{"compound": "AlPS2Se2", "space_group": "C2", "method": "RPA@r²SCAN", "E_form [eV atom⁻¹]": -0.6}
{"compound": "LiAgTe", "space_group": "P-6m2", "method": "HSE", "E_form [eV atom⁻¹]": -0.5}
{"compound": "TaRu5Si4", "space_group": "P4/mmm", "method": "SevenNet-0 (machine-learned potential)", "E_form [eV atom⁻¹]": -0.6}
{"compound": "YCuGe", "space_group": "P6_3mc", "method": "DFT-LDA", "E_form [eV atom⁻¹]": -0.8}
{"compound": "MgPtPdAu", "space_group": "Pmmm", "method": "rMS-RPBEl", "E_form [eV atom⁻¹]": -0.5}
{"compound": "InLaTe2", "space_group": "R3m", "method": "MACE-MPA-0 (machine-learned potential)", "E_form [eV atom⁻¹]": -1.1}
{"compound": "TiTaAl4", "space_group": "Amm2", "method": "r²SCAN+SOC", "E_form [eV atom⁻¹]": -0.4}
{"compound": "LuSc3GaN5", "space_group": "R3m", "method": "DFT-LDA", "remark": "doubtful: it includes the strain energy of another functional's geometry", "E_form [eV atom⁻¹]": -1.9}